First-principles data

Cd3Zn2Al [Cmmm] by r2SCAN (remark: doubtful: two programs disagree under PBEsol) → average nearest-neighbour interatomic distance 2.735 Å
rhombohedral Ca3S4Sb2Te2 [R-3m], (0001)-plane biaxial strain: +1.5%, cell clamped out of plane by r2SCAN+D3(BJ) → average nearest-neighbour interatomic distance 2.900 Å, shortest bond length from Ca to its first coordination sphere 2.859 Å, distance from Ca to its farthest first-shell neighbor 2.878 Å
SnS2 [I4/mcm], on the lattice of PbS2 by r2SCAN → average nearest-neighbour interatomic distance 2.421 Å, average Sn-site bond length (8 nearest neighbors) 3.095 Å
tetragonal Ge2LaNiZn [I-4m2], cell parameters taken from LaPdZnGe2 by r2SCAN → average nearest-neighbour interatomic distance 2.667 Å, average Ni-site bond length (4 nearest neighbors) 2.508 Å
monoclinic NbSe4Y [C2/c], (010)-plane biaxial strain: +2%, cell clamped out of plane by r2SCAN → average nearest-neighbour interatomic distance 2.603 Å, shortest bond length from Nb to its first coordination sphere 2.456 Å, distance from Nb to its farthest first-shell neighbor 2.743 Å
trigonal Br6CdInV [P312], cell parameters taken from InMnVBr6 by r2SCAN → average nearest-neighbour interatomic distance 2.659 Å, average Cd-site bond length (6 nearest neighbors) 2.746 Å
trigonal Li2S3SeTa2 [P3m1], +1.5% [1-100] uniaxial strain, lateral dimensions fixed by r2SCAN → average nearest-neighbour interatomic distance 2.526 Å, shortest bond length from Se to its first coordination sphere 2.596 Å, distance from Se to its farthest first-shell neighbor 2.681 Å
rhombohedral HgSTe4Zn4 [R3m], +1% [1-100] uniaxial strain, lateral dimensions fixed by r2SCAN → average nearest-neighbour interatomic distance 2.582 Å, shortest bond length from Te to its first coordination sphere 2.634 Å, distance from Te to its farthest first-shell neighbor 2.788 Å
tetragonal CaGe2NiRh [I-4m2], cell parameters taken from CaRhNiSi2 by r2SCAN → average nearest-neighbour interatomic distance 2.505 Å, average Ge-site bond length (5 nearest neighbors) 2.380 Å
rhombohedral Al2In2P3Sb [R3m], cell parameters taken from Ga2Al2P3Sb by r2SCAN → average nearest-neighbour interatomic distance 2.379 Å, average In-site bond length (4 nearest neighbors) 2.484 Å
In3PAsBi [Imm2], on the lattice of In3PAsSb by r2SCAN → average nearest-neighbour interatomic distance 2.643 Å, average Bi-site bond length (4 nearest neighbors) 2.826 Å
B1 AlN, [110]–[001] shear strain: +2.4% by r2SCAN → average nearest-neighbour interatomic distance 2.017 Å, shortest bond length from N to its first coordination sphere 2.017 Å, distance from N to its farthest first-shell neighbor 2.017 Å
tetragonal Al5IrNi2Ru2 [P4mm], +3% [100] uniaxial strain, lateral dimensions fixed by r2SCAN → average nearest-neighbour interatomic distance 2.547 Å, shortest bond length from Al to its first coordination sphere 2.509 Å, distance from Al to its farthest first-shell neighbor 3.063 Å
tetragonal MgRh2W [P4/mmm], (100)-plane biaxial strain: +4.5%, cell clamped out of plane by r2SCAN → average nearest-neighbour interatomic distance 2.749 Å, shortest bond length from W to its first coordination sphere 2.708 Å, distance from W to its farthest first-shell neighbor 3.003 Å
trigonal Cd5Mg3S5Te3 [P3m1], cell parameters taken from Mg3Zn5S5Te3 by r2SCAN → average nearest-neighbour interatomic distance 2.480 Å, average Cd-site bond length (4 nearest neighbors) 2.543 Å
trigonal Al3AsPSb [P3m1], (11-20)-plane biaxial strain: +2.4%, cell clamped out of plane by r2SCAN → average nearest-neighbour interatomic distance 2.491 Å, shortest bond length from P to its first coordination sphere 2.412 Å, distance from P to its farthest first-shell neighbor 2.515 Å
tetragonal GeN4SiSr2 [I-4], cell parameters taken from Ca2GeSiN4 by HSE06 → average nearest-neighbour interatomic distance 1.922 Å, average Sr-site bond length (4 nearest neighbors) 2.482 Å
orthorhombic OSn [Pmn21], [100]–[010] shear strain: +1.5% by r2SCAN+rVV10 → average nearest-neighbour interatomic distance 2.117 Å, shortest bond length from O to its first coordination sphere 2.117 Å, distance from O to its farthest first-shell neighbor 2.128 Å
Pb3Se2Te [Imm2], on the lattice of Hg3Se2Te by r2SCAN → average nearest-neighbour interatomic distance 2.856 Å, average Pb-site bond length (4 nearest neighbors) 2.975 Å
InGa3Al3P7 [R3m], on the lattice of InGa3Al3As7 by r2SCAN → average nearest-neighbour interatomic distance 2.461 Å, average P-site bond length (4 nearest neighbors) 2.485 Å
AuSn [I4/mmm] by r2SCAN → average nearest-neighbour interatomic distance 2.842 Å, length of lattice vector a 4.027 Å, c 5.684 Å, average Sn-site bond length (10 nearest neighbors) 3.317 Å
tetragonal GaZn2Zr [I4/mmm], cell parameters taken from ZrGaAl2 by PBEsol → average nearest-neighbour interatomic distance 2.753 Å, average Zn-site bond length (12 nearest neighbors) 2.911 Å
rhombohedral Hf3SeTe5 [R3], cell parameters taken from Ti3Te5Se by rVV10 → average nearest-neighbour interatomic distance 2.779 Å, average Hf-site bond length (6 nearest neighbors) 2.838 Å
trigonal Se5Te3W4 [P3m1], +3% [1-100] uniaxial strain, lateral dimensions fixed by r2SCAN+rVV10 → average nearest-neighbour interatomic distance 2.602 Å, shortest bond length from W to its first coordination sphere 2.545 Å, distance from W to its farthest first-shell neighbor 2.726 Å
orthorhombic Cd2MgS3 [Immm], [010]–[001] shear strain: +4.5% by r2SCAN → average nearest-neighbour interatomic distance 2.659 Å, shortest bond length from Mg to its first coordination sphere 2.631 Å, distance from Mg to its farthest first-shell neighbor 2.692 Å
rhombohedral Pb3Se4Sn2Te [R3m], [0001]–[1-100] shear strain: +2.25% by r2SCAN → average nearest-neighbour interatomic distance 2.968 Å, shortest bond length from Sn to its first coordination sphere 2.900 Å, distance from Sn to its farthest first-shell neighbor 3.233 Å
hexagonal B2GeSnZr4 [P-6m2], cell parameters taken from Nb4B2SnGe by r2SCAN → average nearest-neighbour interatomic distance 2.416 Å, average Zr-site bond length (3 nearest neighbors) 2.295 Å
tetragonal Ag2CuRh [P4mm], cell parameters taken from Ir2RhCu by r2SCAN → average nearest-neighbour interatomic distance 2.574 Å, average Ag-site bond length (12 nearest neighbors) 2.724 Å
triclinic AgOTe [P1], (001)-plane biaxial strain: -3%, cell clamped out of plane by PBEsol → average nearest-neighbour interatomic distance 2.181 Å, shortest bond length from O to its first coordination sphere 1.903 Å, distance from O to its farthest first-shell neighbor 1.924 Å
orthorhombic As5Ga6P [C222], cell parameters taken from Al6PAs5 by r2SCAN → average nearest-neighbour interatomic distance 2.426 Å, average Ga-site bond length (4 nearest neighbors) 2.444 Å
triclinic C2INO [P-1], cell parameters taken from C2BrNO by HSE06+D3 → average nearest-neighbour interatomic distance 1.359 Å, average I-site bond length (first coordination sphere) 2.096 Å
Ge5C3 [Cm], +2% biaxial strain in the (001) plane, other dimensions held by r2SCAN → average nearest-neighbour interatomic distance 1.935 Å, shortest bond length from C to its first coordination sphere 1.580 Å, distance from C to its farthest first-shell neighbor 1.584 Å